MgCd4BeS3Te3 (space group Cm, No. 8) was studied in WC, where its energy of mixing ΔE_mix (reference states: Cd5BeS3Te3 and Mg5BeS3Te3, both in space group Cm) equals 1.148 meV atom⁻¹.